{"compound": "amorphous SiO2 with 4.1 OH/nm²", "system": "reaction [C2H3O2]* + HfCp(NMe2)3 → NMe2* + [C2H3O2]Hf(C5H5)(NMe2)2 (HfCp(NMe2)3 = (cyclopentadienyl)tris(dimethylamido)hafnium) at a full inhibitor layer of acetic acid (bound by AcOH + OH* → C2H3O2* + H2O; 3.4 per nm²), 10 Pa gas pressure, 1.45 nm² cell", "method": "transition-state theory on HSE06-D3(BJ)//r2SCAN+rVV10", "remark": "not checked against measurements; an unconfirmed saddle; one patch of a glass that a learned potential made; the separated products may be too high; the slab has a lower form; with estimated vibrations", "lg(r_net / s⁻¹) per site, competing pathways excluded, T = 150 °C": -10.9, "lg(r_net / s⁻¹) per site, competing pathways excluded, T = 250 °C": -9.8, "lg(r_net / s⁻¹) per site, competing pathways excluded, T = 350 °C": -9.0}
{"compound": "Si(100)-(2×1), with one H on each dimer atom", "system": "reaction Si-H* + MoO2Cl2 → Si-MoO2Cl* + HCl (ligand exchange on a hydrogen-ended surface), 1.18 nm² cell", "method": "r2SCAN+rVV10", "TS distance between the H and Cl atoms that become bonded [angstrom]": 1.50, "TS distance between the Mo and Si atoms that become bonded [angstrom]": 2.70, "transition-state interatomic distance of the Si–H bond broken in the reaction [angstrom]": 1.91, "transition-state interatomic distance of the Mo–Cl bond broken in the reaction [angstrom]": 2.64, "lower bound on the magnitude of the imaginary frequency at the transition state [1/cm]": 423}
{"compound": "Ru single atom on freestanding graphene with a one-hexagon pore whose 6 edge atoms are singly passivated by F", "method": "HSE06+rVV10 on r2SCAN+rVV10 geometries", "remark": "the same calculation in r2SCAN+rVV10 missed its lab check; the highest hop lies on one face, not in the crossing", "transition-state energy relative to the isolated atom, for passage through the sheet [eV]": 0.17, "energy at the top of the pass-through path measured from the adatom state on the pristine monolayer [eV]": 1.53}
{"compound": "O2 adsorbate on non-crystalline Al2O3 with an areal density of 7.2 OH groups per nm²", "system": "molecular adsorbate, areal density 0.90 nm⁻²", "method": "HSE06-D3//r2SCAN+rVV10", "remark": "not checked against measurements; one small patch, and a learned potential made the glass; the surface is metastable, as it has a lower form", "adsorbate binding energy E_b (more negative = stronger binding) [eV]": -0.12}
{"compound": "the reaction SiH2I* → SiHI* + H* on Si-terminated IrSi(011) (axes b < a < c)", "method": "optB88-vdW//rev-vdW-DF2", "remark": "not checked against measurements", "reaction energy relative to isolated adsorbed species, without coadsorbate interactions [eV]": -0.22}
{"compound": "amorphous InGaZnO4 cooled from the melt at 3 K/ps", "system": "O atom (bonded to 3 In; 2.77 Å from the defect) at an O vacancy holding one H (charge -1; as H on metal; the missing O was bonded to 2 In and 1 Ga; nearest metals Ga at 1.7 Å, In at 1.8 Å, In at 2.2 Å, Ga at 3.3 Å and Zn at 3.5 Å)", "method": "r²SCAN", "remark": "not checked against measurements; a learned potential made the glass; it may ionize in a larger cell; metals trap two of the electrons, and in HSE06 such forms are almost never as stable as charge +1; without the cell's charged background, about 0.2 eV higher per unit of positive charge; with the core hole its sign may differ", "O 1s BE shift (initial state only) vs. mean O BE of the defect-free film [eV]": -0.30, "initial-state O 1s core-level binding energy shift relative to the same atom in the defect-free structure [eV]": 0.16}
{"compound": "hydroxylated monoclinic HfO2(-111), with 2.3 terminal OH and 2.3 bridging OH per nm²", "system": "Hf atom (in Cl3Hf; bonded to 3 Cl, and to 3 O of the surface) of the adsorbed product of the step O-H* + HfCl4 → O-HfCl3* + HCl, coverage 0.76 per nm²", "method": "r2SCAN ΔSCF on r2SCAN+rVV10 geometries", "remark": "not checked against measurements; the product may have lower forms; less sure for a transition metal in a compound", "Hf 4f7/2 core-level shift with respect to Hf bound to 4 Cl atoms in gaseous HfCl4 [eV]": -2.29, "initial-state component of the Hf 4f7/2 binding energy shift with respect to Hf coordinated by 4 Cl atoms in gaseous HfCl4 [eV]": -1.12, "electronic relaxation part of the hafnium 4f7/2 XPS shift, referenced to Hf attached to 4 Cl in HfCl4 vapour [eV]": -1.17}
{"compound": "anion dissociation (GeHFCl2⁻ → GeHCl2⁻ + F, gas phase)", "method": "ωB97M-V//ωB97X-D3(BJ)", "remark": "not checked against measurements", "energy of dissociation at 0 K [eV]": 3.50}
{"compound": "Pca2₁ Hf0.5Zr0.5O2 with La on 6.25% and P on 6.25% of the cation sites", "system": "zero pressure, one Hf14Zr14La2P2O64 SQS", "method": "HSE06", "remark": "not checked against measurements; the polar phase is strongly distorted; a more distorted form of the stress-free polar phase is lower", "calculated band gap E_g (counting any defect levels) [eV]": 5.4}
{"compound": "bare Ru(0001)", "system": "reaction Ru(chd)(CO)3 → C9H7O3Ru* + H* (by C-H scission; Ru(chd)(CO)3 = tricarbonyl(1,3-cyclohexadiene)ruthenium) at a full inhibitor layer of butylphosphonic acid (bound by BuPO3H2 → PC4H10O3* + ½ H2; 5.7 per nm²), 1.57 nm² cell, gas at 10 Pa", "method": "transition-state theory on rev-vdW-DF2//r2SCAN+rVV10", "remark": "not checked against measurements; a surface atom is drawn up, over an unknown barrier; from a constrained structure, not a true saddle; the final products' energy is unknown; the reference layer relaxed to a lower form; with estimated vibrations", "lg(r_net / s⁻¹) per site, competing pathways excluded, T = 150 °C": -78.2, "lg(r_net / s⁻¹) per site, competing pathways excluded, T = 250 °C": -64.0, "lg(r_net / s⁻¹) per site, competing pathways excluded, T = 350 °C": -54.3}
{"compound": "free pair of neutral beryllium and antimony atoms", "system": "lowest electronic state found, interaction energy divided by the bare nuclear Coulomb repulsion", "method": "scalar-relativistic r2SCAN", "remark": "not checked against measurements", "screening function at an interatomic distance of 0.9 Å": 0.0204, "screening function at an interatomic distance of 1 Å": 0.0150, "screening function at an interatomic distance of 1.1 Å": 0.0112, "screening function at an interatomic distance of 1.2 Å": 0.00838, "screening function at an interatomic distance of 1.3 Å": 0.00621, "screening function at an interatomic distance of 1.4 Å": 0.00452}
{"compound": "NH3 adsorbed on bare Mo(110)", "system": "coverage 0.89 per nm², intact", "method": "r2SCAN+rVV10", "remark": "this method missed its lab check", "adsorbate binding energy E_b (more negative = stronger binding) [eV]": -1.22}
{"compound": "zinc-blende indium phosphide", "space_group": "F-43m, cubic", "system": "Nb(In) center, Δμ_i = 0 for all elements, relative to the elemental phases", "method": "r2SCAN+rVV10 with HSE06 band edges", "remark": "not checked against measurements", "defect formation energy E^f for a mid-gap Fermi level [eV]": 0.99, "energetically most favorable charge state, Fermi level halfway between VBM and CBM [e]": 0.00}
{"compound": "amorphous InGaZnO_x (In/Ga/Zn molar ratio 1/4/1)", "system": "O atom (neighbours Ga at 1.83 Å (which has 4 O), Zn at 1.95 Å (4 O), Ga at 1.96 Å (3 O); 2.96 Å from the defect) at an O vacancy holding one H (charge -1; as H on metal; the missing O was bonded to 1 In and 2 Ga; nearest metals Ga at 1.5 Å, In at 1.6 Å, Ga at 2.3 Å, Ga at 3.3 Å and Zn at 3.6 Å)", "method": "LAK on r2SCAN geometries", "remark": "such values missed their lab check; a learned potential made the glass; metals trap two of the electrons, and in HSE06 such forms are almost never as stable as charge +1", "electric quadrupole coupling constant C_Q of the O-17 nucleus [MHz]": 5.90, "electric-field-gradient (EFG) asymmetry η": 0.50}
{"compound": "one Na atom on free-standing monolayer h-BN with a single B vacancy", "method": "HSE06+rVV10 on r2SCAN+rVV10 geometries", "remark": "the same calculation in r2SCAN+rVV10 missed its lab check", "adsorption energy at the most stable site, relative to the isolated atom (positive = bound) [eV]": 4.09, "transition-state energy relative to the isolated atom, for passage through the sheet [eV]": -0.77, "ΔE_min (ref. adatom on pristine sheet) [eV]": -3.95, "energy at the top of the pass-through path measured from the adatom state on the pristine monolayer [eV]": -0.64}
{"compound": "ZrBe5", "space_group": "P6/mmm", "system": "r2SCAN structure", "method": "PBEsol + Boltzmann transport with a constant mean free path", "remark": "the same calculation in r2SCAN missed its lab check", "apparent carrier concentration from the magnitude of the mean Hall coefficient at 295 K [×10²² cm⁻³]": 0.792, "μ_Hall/ℓ (T = 295 K, MFP ℓ in nm) [cm²/(V s)]": 3.96}
{"compound": "β-silicon nitride", "space_group": "P63/m, hexagonal", "system": "Ti(i) center, charge +2, spin 1, about S6 symmetry, nucleus: N with 3 Si at 1.70 to 1.73 Å, 4.47 Å from the atom with the most spin, mean of 6 alike", "method": "r2SCAN on HSE06 geometries", "quadrupolar coupling constant C_Q for nitrogen-14 [MHz]": -2.36, "spin-up minus spin-down electron count in the atom's Voronoi cell [electrons]": 0.002}
{"compound": "gas-phase reaction Si(iBu)Cl3 → SiHCl3 + Me2C=CH2", "method": "r2SCAN-D4//PBE0-D3(BJ)", "remark": "not checked against measurements", "ΔH‡ (298 K), one step [kJ mol⁻¹]": 267.0}
{"compound": "single Ru adatom on bare Si0.5Ge0.5(100), with buckled dimers (p(2×2))", "system": "allowing chemical reaction with the surface", "method": "HSE06+D3(BJ)//r2SCAN+rVV10", "remark": "the same calculation in r2SCAN+rVV10 missed its lab check; it reacts with the surface, and a lower structure may well be missing; the program warned about an electronic state", "adatom adsorption energy vs. free atom, sign chosen so that positive means bound [eV]": 4.15}
{"compound": "perovskite SrHfO3 with 1 Ga for Hf and 1 Nb for Hf in 8 formula units", "system": "lowest arrangement found, stress-free, space group P-1, pseudocubic axes a ≤ b ≤ c", "method": "PBEsol on r2SCAN+rVV10 geometries", "remark": "not checked against measurements", "average a-axis dynamical effective charge of niobium [e]": 7.12, "mean niobium dynamical effective charge along the b axis [e]": 7.21, "mean Born effective charge Z*_cc of Nb [e]": 6.54, "average a-axis dynamical effective charge of gallium [e]": 3.76, "mean gallium dynamical effective charge along the b axis [e]": 3.79, "mean Born effective charge Z*_cc of Ga [e]": 4.33}
{"compound": "gaseous SiF2(OH)", "system": "name: difluoro(hydroxo)silicon", "method": "PBE0-D3(BJ)//ωB97X-D3(BJ)", "remark": "not checked against measurements", "vertical ionisation energy (VIE) [eV]": 9.84, "adiabatic ionisation potential (AIP) [eV]": 8.34, "electron affinity (vertical) [eV]": 1.16, "adiabatic EA [eV]": 1.91, "vertical detachment energy of the anion [eV]": 2.82}
{"compound": "amorphous In-Ga-Zn oxide (In:Ga:Zn = 3:2:1)", "system": "Ga atom (with a share of the trapped electrons; neighbours O at 1.89, 1.91 and 1.94 Å; nearest metal Zn at 2.70 Å; 1.74 Å from the defect) at an O vacancy (charge 0; the missing O was bonded to 2 In, 1 Ga and 1 Zn; nearest metals Zn at 1.7 Å, Ga at 1.7 Å, In at 2.6 Å, In at 3.0 Å and In at 3.7 Å)", "method": "r2SCAN ΔSCF", "remark": "not checked against measurements; a learned potential made the glass", "Ga 2p core-level binding energy shift relative to the Ga average in the defect-free film [eV]": -0.72}
{"compound": "monoclinic (P21/c) ZrO2 with Ca on 9.38% of the cation sites and compensating vacancies on 4.69% of the O sites", "system": "stress-free, one quasi-random Zr29Ca3O61 cell", "method": "LDA", "remark": "not checked against measurements; the polar phase is strongly distorted", "energy referenced to the polar Pca21 structure [meV per formula unit]": -21.5}
{"compound": "amorphous In-Ga-Zn oxide (In:Ga:Zn = 1:3:2)", "system": "24 Zn atoms, defect-free, quenched sample 5", "method": "r²SCAN", "remark": "such values missed their lab check; a learned potential made the glass", "⁶⁷Zn C_Q magnitude averaged over all sites [MHz]": 21.6, "⁶⁷Zn QCC C_Q (mean magnitude over the 21 atoms with oxygen coordination number 4) [MHz]": 22.0, "⁶⁷Zn QCC C_Q (mean magnitude over the 3 atoms with oxygen coordination number 5) [MHz]": 19.1}